[HSE06 hybrid DFT] Sc4Sb3Se (No. 25): volume = 24.6 A^3/atom
[r²SCAN+rVV10] NbMo2Se2Te4 (No. 156), under 3 GPa pressure: relative volume variation = -6.540 %
[DFT (PBEsol)] ZnGa2SeSTe2 (P1) (remark: doubtful): ⟨ε_∞⟩ = 9.188, directionally averaged long-wavelength refractive index = 3.031
[r2SCAN meta-GGA] Hf3PtS3Se5 (P3m1), -2% biaxial strain in the (0001) plane (remark: doubtful: the gap is so narrow that the bands may be crossed or inverted): calculated E_gap = 0.10 eV
[r²SCAN0] ordered Zn0.75Cd0.25S0.25Se0.5Te0.25 (No. 1), under uniaxial strain of -0.8% in the [001] direction: calculated E_gap = 2.94 eV
[PET-OMAD-S (machine-learned potential)] CsTl2I3 (No. 164): formation energy from the elements = -1.02 eV atom⁻¹
[MACE-MPA-0 (machine-learned potential)] CsNaMoCl6 (No. 149), +2.4% (0001) biaxial strain, out-of-plane dimension fixed: strain-induced change in total energy = 3.064 meV/atom, average in-plane normal stress (+ tensile, − compressive) = 0.543 GPa
[DFT (PBEsol)] KAgZn3S4 (No. 8): volume = 21.1 A^3/atom
[r2SCAN meta-GGA] Sr2SiO4 (I4/mmm): volume = 12.0 A^3/atom
[GFN1-xTB (tight binding)] Mo3S3Se2Te (No. 8) (remark: doubtful: it relaxed to a cell whose proportions differ from the given one's by over 8%; without LO-TO splitting): ω_max(Γ) = 369 cm-1
[r2SCAN meta-GGA] cubic diamond (carbon), [001], [110] shear strain component = +3.38%: calculated min. direct gap = 5.328 eV [measured: unstrained C (diamond, Fd-3m): smallest direct gap 7.3 eV (298 K)]
[DFT (PBEsol)] ordered Mg0.2Zn0.8Te (No. 82): ⟨ε_∞⟩ = 8.225, directionally averaged long-wavelength refractive index = 2.868, birefringence n_∥ − n_⊥ relative to the optic axis = -0.002
[AM05] ordered PbS0.5Se0.25Te0.25 (No. 8): calculated min. direct gap = 1.034 eV
[WC] wurtzite indium phosphide, -2.4% (11-20) biaxial strain, out-of-plane dimension fixed: strain-induced change in total energy = 15.39 meV/atom, average in-plane normal stress (+ tensile, − compressive) = -4.226 GPa
[DFT-LDA] Mg2HgZnSe4 (Pmm2) (remark: doubtful): ⟨ε_∞⟩ = 6.972, directionally averaged long-wavelength refractive index = 2.640
[DFT (PBEsol)] Ba2SrMgAg2 (No. 139): formation energy from the elements = -0.16 eV atom⁻¹